According to DFT-HSE06, ordered Sn0.5Ge0.5 (P-3m1, No. 164) (at 2 gigapascals) has a density of states within about 0.2 eV of the Fermi level of 0.139 states/eV per atom.
According to TM, W2TaMo3 (P4mm, No. 99) has a density of states within about 0.2 eV of the Fermi level of 0.481 states/eV per atom.